Calculated properties

crystal; symmetry; system; functional; remark; result
clean (10-10) surface of wurtzite ZnO; -; O atom (bonded to Mo) of intact adsorbed MoO2Cl2, coverage 0.75 per nm²; HSE06 ΔSCF on r²SCAN+rVV10 geometries; "not checked against measurements; partly dissociated, with a bond stretched by over 18%; at best metastable, as a reacted form is lower; less sure, as electrons probably drifted into a level that the hole pulls down"; O 1s binding energy shift relative to O bonded to Mo in gas-phase MoO2Cl2 -1.74 eV
c-BN; -; Gd_B; HSE; "not converged with the cell's size; the host's gap may be too narrow; 4f levels left out"; "E(+1/0) - E_VBM 0.34 eV; E_CBM - E(+1/0) 5.45 eV"
gaseous MoCl3(NEtMe); -; name: trichloro(ethylmethylamido)molybdenum; binary-encounter-Bethe (BEB) theory on G0W0 levels//ωB97X-D3(BJ); not checked against measurements; "electron-impact TICS at 70 eV 26.8 Å²; electron-impact TICS at 100 eV 25.8 Å²; electron-impact TICS at 200 eV 20.2 Å²; electron-impact TICS at 500 eV 11.7 Å²; electron-impact TICS at 1000 eV 7.06 Å²"
the reaction Ir(CH2CHCH2)3(g) → Ir(s) + CH2CCH2(g) + 3 C2H2(g) + 5/2 H2(g); -; -; CCSD(T) with measured sublimation enthalpies; -; 298 K reaction enthalpy 6.76 eV
gaseous In(SiH3)3; -; name: tris(silyl)indium; G0W0@ωB97X-D3(BJ)//ωB97X-D3(BJ); -; BE of occupied level 1 (levels counted from the highest, degeneracies grouped) 9.0 eV
amorphous indium tungsten oxide (In:W = 5:1 in atomic ratio) with interstitial hydrogen; -; 165-atom sample no. 6; HISS; "a learned potential made the glass; the activation energy is too high, to judge by measurements on In-Ga-Zn oxides"; minimax barrier for long-range diffusion starting at the lowest-energy site, charge state +1 1.78 eV
free-standing slab model of the anatase (I41/amd) TiO2 (101) surface containing 6 cation layers; -; 2×1 cell, bare, doped with 1 Hf for Ti per 39 Å² cell, dopants in the middle layers; r²SCAN+rVV10; not checked against measurements; "mean change on doping in the bond vectors of cation layer 1, counted from the surface, mean of both faces 0.01 Å; mean change on doping in the bond vectors of cation layer 2, counted from the surface, mean of both faces 0.01 Å; mean change on doping in the bond vectors of cation layer 3, counted from the surface, mean of both faces 0.06 Å"
the reaction SiH3N(CH3)2* → SiH2N(CH3)2* + H* on Si-terminated tetragonal WSi2(112) precovered with 14.5 F per nm²; -; 1.24 nm² cell; optB88-vdW//rev-vdW-DF2; "the same calculation in rev-vdW-DF2 missed its lab check on clean surfaces' barriers; the layer has a lower arrangement that the search missed; the surface itself rearranges; the layer rearranges into a higher form than its reference, and a lower one may exist; may include a further rebuilding of the surface; it binds differently on the clean surface"; difference in gas-referenced transition-state energy between the covered and clean surfaces (covered − clean) 1.09 eV
ordinary Si–Si bond carrying an added Cl atom near the SiO2/Si(001) interface, with the SiO2 nitrided; -; 1.2 Å into the Si from interface 1; r²SCAN; "one site in one model; a metastable level in HSE06; the defect moves or rebonds away from this site; the same calculation in HSE06 missed its lab check"; "thermodynamic transition level ε(+1/0) relative to the Si valence band maximum 0.45 eV; thermodynamic transition level ε(0/-1) relative to the Si valence band maximum 0.01 eV"
InP (indium phosphide); -; (S_P–v_In) defect complex, charge 0, spin 1, about Cs symmetry, nucleus: In with 4 P at 2.54 to 2.57 Å, 2.56 Å from the atom with the most spin, mean of 2 alike; HSE; "the ground state is unsure; the isotropic part lacks core polarization"; "smallest-magnitude principal value of the ¹¹⁵In hyperfine tensor -51.8 MHz; intermediate-magnitude principal value of the ¹¹⁵In hyperfine tensor -53.0 MHz; ¹¹⁵In HFC tensor principal value of greatest magnitude -55.5 MHz"
bromine-doped In2O3 (Ia-3) containing 9.5×10²⁰ cm⁻³ of substitutional Br_O (2.08% of that sublattice); -; periodic array of neutral dopants, at the undoped r2SCAN lattice, no spin-orbit coupling; HSE06 on r²SCAN geometries; not checked against measurements; "computed average in-gap impurity band energy relative to the VBM 0.13 eV; computed minimum energy E_min of the impurity-derived gap states (vs. VBM) 0.09 eV; computed top of the impurity band in the band gap, measured from the valence band maximum 0.14 eV; in-gap impurity band filling 100 %; fraction of the in-gap impurity band localized on Br 13 %; weight of the in-gap impurity band on the neighbors of Br 2 %"
gaseous TaCl4(NiPr2)⁺; -; doublet, cation of: tetrachloro(diisopropylamido)tantalum; ωB97X-D3(BJ); the ion is at best metastable; "net Hirshfeld charge on the Ta atom 0.65 e; lowest net atomic charge on Cl from Hirshfeld population analysis -0.08 e; highest net charge on an individual chlorine atom from Hirshfeld population analysis 0.00 e; HPA charge on N(iPr)₂ 0.51 e; Hirshfeld Nα − Nβ for the Ta atom -0.01; lowest integrated spin density on a single Cl atom (Hirshfeld partitioning) 0.00"
amorphous In-Ga-Zn oxide (In:Ga:Zn = 2:3:1); -; "Ga atom (bonded to 5 O; 2.96 Å from the defect) at an O vacancy holding one H (charge -1; as H on metal; the missing O was bonded to 2 In and 2 Ga; nearest metals In at 1.6 Å, In at 2.1 Å, Ga at 2.2 Å, Ga at 2.3 Å and Zn at 3.4 Å)"; r²SCAN; "not checked against measurements; a learned potential made the glass; metals trap two of the electrons, and in HSE06 such forms are almost never as stable as charge +1; without the cell's charged background, about 0.2 eV higher per unit of positive charge; with the core hole its sign may differ"; "initial-state Ga 1s core-level binding energy shift relative to the Ga average in the defect-free film -0.22 eV; defect-induced initial-state shift in the Ga 1s binding energy of the same atom -0.02 eV"
scission of surface-bound Mo(PF3)6 into surface-bound Mo(PF3)5 and PF3 on Mo(110) predosed with N to 4.6 atoms/nm²; -; 1.75 nm² cell; RPBE//rev-vdW-DF2; "the layer rearranges into a higher form than its reference, and a lower one may exist; the search may have missed a lower arrangement of the layer; only an estimate, as no saddle converged; the reactant is unbound in this method, so this means little"; ETS − EIS, with the adsorbed reactant as initial state 2.86 eV
hydroxylated monoclinic HfO2(-111), with 2.3 terminal OH and 2.3 bridging OH per nm²; -; C atom (bonded to 3 H and B, and to Hf of the surface) of intact adsorbed BMe3, coverage 0.76 per nm²; HSE06 ΔSCF on r²SCAN+rVV10 geometries; not checked against measurements; core-level C 1s binding-energy shift (relative to C bonded to 3 H and B in gaseous BMe3) -1.74 eV
Cu-Al compound Cu3Al; Pmmn; unsupported Ø 0.6 nm nanowire with [010] axial orientation, made, with the a axis shorter than b, 12 atoms per repeat, as Al3Cu9, 300 K, current along the wire; r²SCAN; "not checked against measurements; partly reconstructed from the ideal cut"; "ballistic electrical conductance for a chemical potential shift of -0.2 eV 3.50 G₀; ballistic electrical conductance for a chemical potential shift of -0.1 eV 4.30 G₀; ballistic electrical conductance for a chemical potential shift of +0.1 eV 4.04 G₀; ballistic electrical conductance for a chemical potential shift of +0.2 eV 4.62 G₀"